Calculated properties

- NbAs (space group I4_1md), freestanding 1.18-nm-thick (001)-oriented thin film, asymmetric slab of 8 atomic layers, Nb-terminated top surface, T = 300 K, transport along the lower-conductivity in-plane <100> direction: PBEsol on rescaled r²SCAN geometries (remark: not checked against measurements) ballistic conductance per unit width for a Fermi level shift of -0.2 eV 7.18 G₀/nm, ballistic conductance per unit width for a Fermi level shift of -0.1 eV 6.30 G₀/nm, ballistic conductance per unit width for a Fermi level shift of +0.1 eV 4.91 G₀/nm, ballistic conductance per unit width for a Fermi level shift of +0.2 eV 3.83 G₀/nm
- cyclo[C(CC)CCHCHCH](a) → CCHCHCHCCC(a) step on a CoAl(110) slab with mixed Al–Co termination: rev-vdW-DF2 (remark: not checked against measurements) ΔrE for separately adsorbed species 0.21 eV
- bare bixbyite Y2O3(111), ligand transfer O* + SOCl2 → O-SOCl* + Cl*, which hands Cl to a top Y atom (originally bonded to 5 O), 1.94 nm² cell: r²SCAN+rVV10 (remark: not checked against measurements; a lower path may exist) activation energy from the adsorbed state 0.52 eV, transition-state energy relative to the separated reactants -0.83 eV, Eb,rev 1.18 eV
- bare Cu(111) surface, reaction Hf(NMe2)4 → C8H23HfN4* + H* (by C-H scission; Hf(NMe2)4 = tetrakis(dimethylamido)hafnium) at a full inhibitor layer of 1-octanethiol (bound by OctSH → C8H17S* + ½ H2; 6.1 per nm²), supercell area 1.48 nm², p_gas = 10 Pa: transition-state theory on r²SCAN+rVV10 (remark: not checked against measurements; a structure isn't fully relaxed; a surface atom is drawn up, over an unknown barrier; from a constrained structure, not a true saddle; its electronic state is in doubt; the final products' energy is unknown; with estimated vibrations) log10 of the net turnover frequency in s⁻¹ at 150 °C, neglecting competing reactions -58.1, log10 of the net turnover frequency in s⁻¹ at 250 °C, neglecting competing reactions -48.0, log10 of the net turnover frequency in s⁻¹ at 350 °C, neglecting competing reactions -41.2
- initially bare bixbyite In2O3(111), after adsorbing 10.1 HBr per nm², 1.78 nm² cell: r²SCAN+rVV10 (remark: a rebuilt layer, which a real surface needn't reach; from a provisional projection) mean ICOHP of the intact In–O back bonds before modification, for surface In bonded to 1 Br of the added atoms -3.78 eV, post-modification mean ICOHP of surviving back bonds to O at surface In bonded to 1 added Br -3.43 eV
- Σ7 (21-30) twin boundary in WC-type MoP: r2SCAN min. Mo-Mo interatomic distance, d_min 3.00 angstrom, nearest-neighbour Mo–P spacing (minimum) 2.33 angstrom, min. P-P interatomic distance, d_min 2.70 angstrom
- an adlayer of CN on Al/Ir-terminated IrAl(110), 1.02 nm² cell: r²SCAN+rVV10//rev-vdW-DF2 (remark: not checked against measurements; at best metastable in rev-vdW-DF2; a forced packing, past saturation) average formation energy ΔE_form per adsorbed species at 12.7 adsorbates/nm², with gaseous CH4, NH3 and H2 as references 3.51 eV
- oxygen vacancy near the Al2O3/Si(001) interface, interface 1: Al2O3/top Si(001) face, depth into amorphous Al2O3: 6.7 Å, site coordination: 3 Al: TASK (remark: one site in one model; shallow levels aren't counted; includes a wider rearrangement of the stack; a lower structure may be missing) stable charge state at the Si VBM 2 e, equilibrium charge state at EF = EC in Si 0.00 e
- Si(CF3)F⁺ formation from gas-phase Si(CF3)F2 (e⁻ + Si(CF3)F2 → Si(CF3)F⁺ + F + 2e⁻): CCSD(T)//ωB97X-D3(BJ) (remark: not checked against measurements) thermodynamic threshold energy at 0 K 14.85 eV
- gas-phase dissociation Co(MeCp) → Co + MeCp: r²SCAN-D4//ωB97X-D3(BJ) (remark: not checked against measurements) dissociation energy at 0 K 2.71 eV
- amorphous indium gallium oxide with an atomic In:Ga ratio of 1:1, O atom (bonded to 3 In and 1 Ga; 3.66 Å from the defect) at an O vacancy (charge +2; the missing O was bonded to 3 In; nearest metals In at 1.9 Å, In at 2.3 Å, In at 2.4 Å, In at 3.1 Å and Ga at 3.2 Å): r2SCAN (remark: not checked against measurements; a learned potential made the glass; without the cell's charged background, about 0.2 eV higher per unit of positive charge; with the core hole its sign may differ) initial-state ΔBE(O 1s) vs. the O mean in the defect-free film -0.37 eV, defect-induced initial-state shift in the O 1s binding energy of the same atom 0.04 eV
- Sn-doped rutile TiO2 (1 Sn replacing Ti in 8 formula units), coherent (101) epitaxy on RuO2, film symmetry P1, undistorted rutile basis, one domain at 0 K with the strain frozen: PBEsol (remark: the same calculation in r2SCAN+rVV10 missed its lab check; a very soft mode makes the permittivity uncertain normal to the film; functionals disagree on whether it's polar; for one orientation of the dopants; the cell is polar, so this may be a frozen ferroelectric's response; undoped rutile TiO2 comes out much too soft) mean static relative permittivity 244, static dielectric constant εs normal to the film plane 307, static εr (E ∥ a) 322, b-axis static dielectric constant 189, static permittivity εc 222
- Pt(CH2CHCH2)2(ads) → Pt(CH2CHCH2)(CH2CHCH)(ads) + H(ads) on Si-terminated PtSi(011) (axes b < a < c): r²SCAN+rVV10//rev-vdW-DF2 (remark: this method puts whole depositions too far uphill) ΔrE for separately adsorbed species -0.48 eV
- diamond cubic Si (space group Fd-3m), interstitial Cd, charge +1, spin 1/2, about Td symmetry, nucleus: Si with 4 Si at 2.35 to 2.36 Å, 4.55 Å from the atom with the most spin, mean of 12 alike: HSE06 (remark: this charge is never the stable one; probably depends on the cell's size; the isotropic part lacks core polarization) weakest principal silicon-29 hyperfine coupling -1.18 MHz, ²⁹Si A-tensor principal component of second-largest magnitude -1.28 MHz, ²⁹Si A-tensor eigenvalue of greatest magnitude -3.73 MHz
- Co(0001) with a terrace F coverage of 4.8 nm⁻², etch step *CoF + *F → CoF2(g) (the Co is an adatom, and takes F from the terrace), simulation cell with a 0.84 nm² cross-section parallel to the surface: r²SCAN+rVV10 (remark: the initial surface has a lower form; the open-shell product is less sure) ΔZPE for the step to the separated products -0.01 eV
- gas-phase dissociative electron attachment e⁻ + iPr → C3H6 + H⁻, parent molecule: isopropyl radical: PBE0-D3(BJ)//ωB97X-D3(BJ) (remark: not checked against measurements) thermodynamic threshold energy at 0 K 1.08 eV
- hydroxylated monoclinic HfO2(-111), with 2.3 terminal OH and 2.3 bridging OH per nm², reaction O-H* + HfCl4 → O-HfCl3* + HCl (first ligand exchange), 1.31 nm² cell: r²SCAN+rVV10 ZPE correction to the transition state energy, referenced to the separated reactants -0.07 eV, difference in zero-point energy between the separated products and the separated reactants (products minus reactants) -0.11 eV
- t-ZrO2, interstitial Pt atom (Pt(i)): HSE06 (remark: a further charge may be stable; a lower state may be missing; this method missed its lab check) highest thermodynamically stable charge state 5 e, lowest stable defect charge state 0.00 e
- ZnInGaO4 (space group R3m), Si substituting for Ga (Si(Ga)), ordered cell, defect charge +1, defect density 1e20 cm⁻³, relaxation time approximation at 300 K, scattering by free carriers not included: HSE06 (partly with r²SCAN force constants) + T-matrix and Boltzmann transport (remark: the same calculation in r2SCAN missed its lab check on dopants that give free carriers; the defect's scattering is probably a little low; the real, disordered material conducts heat much less well) phonon frequency at 50% cumulative lattice thermal conductivity 1.8 THz, MFP at the 50% point of the phonon thermal conductivity accumulation function 180 nm
- N vacancy near the interface of a Si3N4 layer on the polar faces of GaN, 5.3 Å from the N-face GaN (000-1) interface (interface 2) into the amorphous Si3N4, bonded to 3 Si: HSE06 (remark: one site in one model; the defect moves or rebonds away from this site) spin-only total magnetic moment of the supercell, charge state +1 0.00 μ_B, minimum Si–Si distance across the vacancy (q = +1) 2.38 angstrom
- antipolar orthorhombic (Pbca) ZrO2 with La on 6.25% of the cation sites and compensating vacancies on 1.56% of the O sites, with the dopants filling adjacent cation planes in turn, normal to the polar phase's b axis, supercell of Zr30La2O63, σij = 0 for all components: r²SCAN+rVV10 Bader charge of La (average) 2.14 e, Bader charge of Zr (average) 2.68 e, Bader charge of O (average) -1.35 e
- w-AlN, interstitial H atom (H(i)), 1×10²⁰ cm⁻³ of defects in the -1 charge state, neglecting phonon-carrier scattering: r²SCAN + T-matrix and Boltzmann transport (remark: this method missed its lab check on dopants that give free carriers; the defect's scattering is probably a little low) mean defect-induced phonon scattering rate at 2 THz 0.15 ns⁻¹, mean defect-induced phonon scattering rate at 3 THz 0.73 ns⁻¹, mean defect-induced phonon scattering rate at 4 THz 2.1 ns⁻¹, mean defect-induced phonon scattering rate at 6 THz 9.0 ns⁻¹, mean defect-induced phonon scattering rate at 8 THz 42 ns⁻¹, mean defect-induced phonon scattering rate at 12 THz 35 ns⁻¹
- substitutional In at the Ru site 0.2 Å below the Ru/Si-terminated (110) surface of CsCl-type RuSi, off-site relaxation of In: r²SCAN+rVV10 on rescaled rev-vdW-DF2 geometries (remark: the same calculation in rev-vdW-DF2 missed its lab check on pure metals) In-on-Ru defect formation energy E_f (chemical potentials: gas-phase InH3 − 3/2 H2 for In, elemental solid for Ru) -0.78 eV, solute segregation energy (zero at the corresponding site 4.2 Å deep, negative where this site is more stable) -3.54 eV
- HfZrO4 (space group Cmmm), Ta substituting for Hf (Ta(Hf)): G₀W₀@r²SCAN + r²SCAN relaxation energies (remark: spin-orbit coupling matters here, and is left out; less sure for a partly filled d or f shell; the host's gap may be too narrow; not converged with the cell's size; not checked against measurements) ε(+1/0) − Ev 4.79 eV